Computed values

[OFR2] GeBi₄Te₇ (P-3m1), Cd-for-Bi substitution (site 2 of 2), 1 out of 12 (remark: doubtful: it includes the strain energy of another functional's geometry): substitution energy = 0.38 eV